formula, case, theory, remark, bond length Ta-H [Å], shortest bond length Ta-Ta [Å], longest bond length Ta-Ta [Å], bond length Ta-B (to the adsorbate) [Å]
bare Ta(110), "surface Ta atom (bonded to H and 10 Ta, and to B of the adsorbate; 0.1 Å above the adsorbate-free surface's top heavy atom; one of 3 alike) beside the adsorbed product of the step BH3 → BH2* + H*, coverage 0.81 per nm²", r2SCAN+rVV10, the product may have lower forms, 2.12, 2.82, 3.38, 2.18